DFT results

| formula | symmetry | theory | density [g/cm³] | mean NN distance [Å] | length of lattice vector a [Å] | unit-cell parameter b [Å] | c [Å] | average distance from the Cu site to its 8 nearest neighbors [Å] |
|---|---|---|---|---|---|---|---|---|
| orthorhombic CuAuClI | Pmm2, no. 25 | PBE+D3(BJ) | 7.441 | 2.663 | 3.941 | 3.978 | 6.020 | 2.751 |